* clean Cu(111), surface Cu atom (bonded to 9 Cu, and to Hf of the adsorbate; 0.1 Å below the adsorbate-free surface's top heavy atom; one of 2 alike) beside intact adsorbed HfF4, adsorbate coverage of 1.14 per nm²: r2SCAN+rVV10 minimum Cu–Cu bond length 2.46 Å, Cu-Cu bond length (max) 2.53 Å, bond length between surface Cu and adsorbate Hf 2.95 Å